Calculated properties

Formula & Space group & System & Theory & Remark & Result & measured \\
\hline
indium phosphide & - & $\mathrm{Si_{P}}$ defect, N↑ − N↓ equivalent to 1 μB at q = 0 and 0 μB at q = -1 & HSE06 & - & transition level above valence band (0/-1) 0.19 eV; transition level below conduction band (0/-1) 1.16 eV & InP (F-43m): defect level above the valence band = 0.03 eV (for Si, acceptor) \\
sinoite (disilicon dinitride oxide) & - & $\mathrm{Sr_{Si}}$ defect & DD-RSH-CAM & the host's gap may be too wide & transition level above valence band (+3/+2) 1.05 eV; transition level below conduction band (+3/+2) 7.05 eV & - \\
HfSiO4 & I41/amd & P on Si's site, net spin 1 μB at charge -2 and 0 μB at charge -3 & HSE06 & one charge is never the lowest (negative U); it has rearranged away from the named sites & transition level above valence band (-2/-3) 5.80 eV; transition level below conduction band (-2/-3) 1.44 eV & - \\
Te on S's site in free-standing monolayer GaS & - & - & r²SCAN+rVV10 with spin–orbit coupling & such values missed their lab check & transition level above valence band (+1/0) -0.33 eV; transition level below conduction band (+1/0) 3.13 eV; transition level relative to the vacuum level (+1/0) -6.82 eV; transition level above valence band (0/-2) 3.55 eV; transition level below conduction band (0/-2) -0.74 eV; transition level relative to the vacuum level (0/-2) -2.94 eV & - \\
Ge4Se3S & P-1 & Zr on Ge's site, an ordered alloy, on the 2i site with 1 S + 2 Se neighbours at a mean 2.53 Å & DD-RSH-CAM & a lower state may be missing; less sure for a partly filled d or f shell & transition level above valence band (+2/+1) 0.53 eV; transition level below conduction band (+2/+1) 0.89 eV; transition level above valence band (+1/0) 1.16 eV; transition level below conduction band (+1/0) 0.25 eV & - \\
sapphire (alumina) & - & $\mathrm{Au_{i}}$ defect, N↑ − N↓ equivalent to 1 μB at q = 0 and 0 μB at q = -1 & DD-r²SCAN & one charge is never the lowest (negative U) & transition level above valence band (0/-1) 6.56 eV; transition level below conduction band (0/-1) 3.59 eV & - \\
IGZO & P2/m & $\mathrm{N_{O}}$–$\mathrm{W_{In}}$ complex, no cation disorder, lowest-energy defect geometry at each charge & r²SCAN & not checked against measurements & transition level above valence band (+2/+1) 1.65 eV; pressure coefficient of the transition level's height above the valence band (+2/+1) -24 meV/GPa; pressure coefficient of the transition level's depth below the conduction band (+2/+1) 43 meV/GPa & - \\
Sn_S in free-standing monolayer penta-PdS$_2$ & - & - & dielectric-dependent range-separated hybrid r²SCAN & such values missed their lab check & transition level above valence band (+1/0) 0.13 eV; transition level below conduction band (+1/0) 2.63 eV; transition level relative to the vacuum level (+1/0) -6.40 eV; transition level above valence band (0/-1) 2.02 eV; transition level below conduction band (0/-1) 0.73 eV; transition level relative to the vacuum level (0/-1) -4.50 eV & - \\
gallium antimonide & - & $\mathrm{As_{i}}$ defect & HSE06 & an unsure finite-size correction; a lower state may be missing; spin-orbit coupling matters here, and is left out; a charge may not be stable; this method missed its lab check & transition level above valence band (+1/0) 0.51 eV; transition level below conduction band (+1/0) 0.36 eV; transition level above valence band (0/-1) 0.55 eV; transition level below conduction band (0/-1) 0.33 eV & - \\
YAG (YAG) & Ia$\bar{3}$d & $\mathrm{Cu_{i}}$ defect & DD-RSH-CAM & a lower state may be missing; less sure for a partly filled d or f shell; the carriers may be the host's own; a charge may not be stable; the host's gap may be too wide; this method missed its lab check & transition level above valence band (+3/+2) 1.38 eV; transition level below conduction band (+3/+2) 6.71 eV & - \\
ordered Hf$_{0.5}$Zr$_{0.5}$O$_2$ & P$\bar{1}$ & $\mathrm{Si_{Hf}}$ defect, chemically ordered alloy & r²SCAN with HSE06 band edges & the host's gap may be too narrow & transition level above valence band (-1/-2) 4.88 eV; transition level below conduction band (-1/-2) 0.49 eV & - \\
Al₇InN₈ & Cm & Er substitutional on In, alloy with ordered site occupancies & DD-RSH-CAM & 4f levels left out & transition level above valence band (+1/0) 0.81 eV; transition level below conduction band (+1/0) 4.42 eV & - \\
β-silicon nitride & P6$_3$/m & $\mathrm{Ag_{Si}}$ defect, N↑ − N↓ equivalent to 2 μB at q = -1 and 1 μB at q = -2 & HISS & this method missed its lab check & transition level above valence band (-1/-2) 2.21 eV; transition level below conduction band (-1/-2) 4.42 eV & - \\
S_Mo in free-standing monolayer 2H-MoS$_2$ under 2% biaxial compressive strain & - & - & r²SCAN+rVV10 & such values missed their lab check & transition level above valence band (-1/-2) 2.47 eV; transition level below conduction band (-1/-2) -0.44 eV; transition level relative to the vacuum level (-1/-2) -3.63 eV & - \\
wurtzite ZnO & P63mc & Si on Zn's site & r²SCAN with HSE06 band edges + a hydrogenic model with r²SCAN's band mass & the host's gap may be too narrow & transition level above valence band (+2/+1) 2.41 eV; transition level below conduction band (+2/+1) 0.13 eV; transition level above valence band (+1/0) 2.51 eV; transition level below conduction band (+1/0) 0.03 eV & - \\
wurtzite BeO & P63mc & vacancy of Be next to a vacancy of O, in its lowest form at each charge & r²SCAN & its two charges lie on unlike sites or axes; not checked against measurements & transition level above valence band (-1/-2) 5.13 eV; pressure coefficient of the transition level's height above the valence band (-1/-2) -3 meV/GPa; pressure coefficient of the transition level's depth below the conduction band (-1/-2) 52 meV/GPa & - \\